Computed values

Formula, Case, Functional, Remark, Molecular ΔE_ads (negative for binding) [eV]
"amorphous Si₃N₄, surface groups: 4.3 NH₂/nm² + 4.3 NH/nm²", "tetrakis(tert-butoxo)hafnium adsorbed, in-plane cell area 2.33 nm²", HSE06-D3(BJ)//r2SCAN+rVV10, not checked against measurements; one patch of a glass that a learned potential made; the slab has a lower form, -1.54
bare (100) face of TiN, "MoCl5 adsorbed on a full inhibitor layer of 1-hexyne (bound by BuCCH → C6H9* + ½ H2; 5.6 per nm²), in-plane cell area 1.78 nm²", r2SCAN+rVV10, "not checked against measurements; it binds more strongly between the inhibitors; the adsorbed precursor is ionized, so this holds only at about one per cell", -1.23
clean Cu(111), "isopropoxodimethylaluminium adsorbed on a full inhibitor layer of acetylacetone (enol) (bound by Hacac → C5H7O2* + ½ H2; 2.7 per nm²), in-plane cell area 1.48 nm²", rev-vdW-DF2//r2SCAN+rVV10, "not checked against measurements; the inhibitors move aside, over an unknown barrier", -1.12
amorphous SiO2 with 4.1 OH per nm², "(cyclopentadienyl)tris(dimethylamido)hafnium adsorbed on a full inhibitor layer of (dimethylamino)trimethylsilane (bound by SiMe3(NMe2) + H* → SiC3H9* + C2H7N; 2.8 per nm²), less one molecule per cell,, 1.45 nm² cell", r2SCAN+rVV10, not checked against measurements; one patch of a glass that a learned potential made; the slab has a lower form, -0.77